At the GGA-PBEsol level, the HfTiGe(001) surface [I4/mmm] (slab thickness = 22.1 Å) shows a work function of 3.41 eV.